According to r²SCAN, SnAgCa4N2 (Amm2, #38) has a NN Ca–N separation of 2.37 angstrom and a NN Ag–Sn separation of 2.75 angstrom. At the r²SCAN level, NaCrSe2O8 (C2/m, #12) shows a NN Se–O separation of 1.60 angstrom, a NN Cr–O separation of 1.95 angstrom and a NN Na–O separation of 2.40 angstrom. At the r²SCAN level, IrRb2CsH6 (Fm-3m, #225) shows a NN Ir–H separation of 1.67 angstrom, a NN Cs–H separation of 2.77 angstrom and a NN Rb–H separation of 3.18 angstrom. At the r²SCAN level, Ir4RhTi5 (P4/mmm, #123) shows a NN Ti–Ir separation of 2.69 angstrom and a NN Ti–Rh separation of 2.69 angstrom. At the r²SCAN level, MoPt6Au (P4/mmm) shows a NN Mo–Pt separation of 2.73 angstrom, a first-neighbor distance r(Pt–Pt) of 2.73 angstrom and a NN Pt–Au separation of 2.80 angstrom. According to r2SCAN+rVV10, K3Pu3SnSe8 (R-3m) has a NN Sn–Se separation of 2.79 angstrom, a NN Pu–Se separation of 2.91 angstrom and a NN K–Se separation of 3.28 angstrom. At the r²SCAN level, Co2Hf4AsP (Pm, #6) shows a NN Co–P separation of 2.32 angstrom, a NN Co–As separation of 2.40 angstrom and a NN Hf–Co separation of 2.61 angstrom. At the r²SCAN level, Ti2VPd (Ama2) shows a first-neighbor distance r(Ti–Ti) of 2.48 angstrom, a NN Ti–V separation of 2.48 angstrom and a NN Ti–Pd separation of 2.75 angstrom. At the r²SCAN level, CuNi5 (P4/mmm, #123) shows a first-neighbor distance r(Ni–Ni) of 2.44 angstrom and a first-neighbor distance r(Cu–Cu) of 2.47 angstrom. According to r2SCAN+rVV10, SmHCl2 (R3m) has a NN Sm–H separation of 2.21 angstrom and a NN Sm–Cl separation of 2.83 angstrom. According to r²SCAN, Rh12Fe3Mn (P4/mmm, #123) has a NN Fe–Rh separation of 2.66 angstrom, a first-neighbor distance r(Rh–Rh) of 2.66 angstrom and a NN Mn–Rh separation of 2.68 angstrom. According to r²SCAN, RuRhBaO6 (P312, #149) has a NN Ru–O separation of 1.92 angstrom, a NN Rh–O separation of 1.96 angstrom and a NN Ba–O separation of 2.68 angstrom. According to r²SCAN, Ce4N2Te2S (C2/m, #12) has a NN Ce–N separation of 2.22 angstrom, a NN Ce–S separation of 2.89 angstrom and a NN Ce–Te separation of 3.36 angstrom. According to r²SCAN, Ag3SeS (P-1, #2) has a NN Ag–S separation of 2.39 angstrom and a NN Ag–Se separation of 2.49 angstrom. According to r2SCAN+U, PuYNaCl6 (P-31c, #163) has a NN Y–Cl separation of 2.65 angstrom, a NN Na–Cl separation of 2.78 angstrom and a NN Pu–Cl separation of 2.90 angstrom. At the r²SCAN level, Sc4P2SeS (I-4m2) shows a NN Sc–P separation of 2.56 angstrom, a NN Sc–S separation of 2.66 angstrom and a NN Sc–Se separation of 2.66 angstrom. According to r²SCAN, Al2PtRu (P4/mmm, #123) has a NN Ru–Al separation of 2.56 angstrom and a NN Pt–Al separation of 2.66 angstrom. At the r²SCAN level, Y5ScRu6 (Immm) shows a NN Y–Ru separation of 2.85 angstrom and a NN Sc–Ru separation of 2.86 angstrom. At the r2SCAN+rVV10 level, RbSbH2Cl8 (P-1, #2) shows a NN H–Cl separation of 1.30 angstrom, a NN Sb–Cl separation of 2.38 angstrom and a NN Rb–Cl separation of 3.24 angstrom. According to r²SCAN, MgPt3Cu2 (Cmmm) has a NN Pt–Cu separation of 2.62 angstrom and a NN Mg–Pt separation of 2.67 angstrom. At the r²SCAN level, PtNi (P1, #1) shows a NN Ni–Pt separation of 2.54 angstrom and a first-neighbor distance r(Ni–Ni) of 2.55 angstrom. At the r²SCAN level, La3Cu2Sn2 (Immm) shows a first-neighbor distance r(Cu–Cu) of 2.40 angstrom, a NN Cu–Sn separation of 2.68 angstrom and a NN La–Cu separation of 3.18 angstrom. According to r2SCAN+rVV10, BaLa2Se4 (Cmcm) has a NN La–Se separation of 2.90 angstrom and a NN Ba–Se separation of 3.18 angstrom. At the r²SCAN level, Ir3FeZr2Si4 (P-4m2, #115) shows a NN Ir–Si separation of 2.33 angstrom, a NN Fe–Si separation of 2.37 angstrom and a NN Zr–Si separation of 2.97 angstrom. According to r²SCAN, NaGd2OsO6 (P21/c) has a NN Os–O separation of 1.96 angstrom, a NN Na–O separation of 2.25 angstrom and a NN Gd–O separation of 2.26 angstrom. According to r2SCAN+rVV10, C22H16O2 (P1, #1) has a NN C–H separation of 1.08 angstrom, a NN C–O separation of 1.22 angstrom and a first-neighbor distance r(C–C) of 1.36 angstrom. At the r²SCAN level, In3Ag2La (C2/m, #12) shows a first-neighbor distance r(Ag–Ag) of 2.79 angstrom, a NN Ag–In separation of 2.81 angstrom, a first-neighbor distance r(In–In) of 2.82 angstrom and a NN La–In separation of 3.28 angstrom. According to r²SCAN, SnRh5Hf2 (Pbam, #55) has a NN Rh–Sn separation of 2.67 angstrom and a NN Hf–Rh separation of 2.69 angstrom. According to r2SCAN+rVV10, C20H20N4 (P-1, #2) has a NN C–H separation of 1.08 angstrom, a NN C–N separation of 1.16 angstrom and a first-neighbor distance r(C–C) of 1.38 angstrom. At the r²SCAN level, NiSc3Si3 (Pnma, #62) shows a NN Ni–Si separation of 2.31 angstrom, a first-neighbor distance r(Si–Si) of 2.43 angstrom and a NN Sc–Si separation of 2.68 angstrom. At the r²SCAN level, FeCaGe (P4/nmm, #129) shows a NN Fe–Ge separation of 2.52 angstrom and a NN Ca–Ge separation of 3.07 angstrom. At the r2SCAN+rVV10 level, MgNaSbSe3 (P2_1/m, #11) shows a NN Mg–Se separation of 2.70 angstrom, a NN Sb–Se separation of 2.79 angstrom and a NN Na–Se separation of 2.88 angstrom.